First-principles data

## okayamalite (Ca2B2SiO7), -2% uniaxial strain along [100]
GW (G₀W₀@PBEsol) results
theoretical energy band gap: 8.36 eV